| formula | functional | ORR overpotential [V] |
|---|---|---|
| Rh3Ag/Ir(111) at −1% strain | RPBE with the computational hydrogen electrode | 1.14 |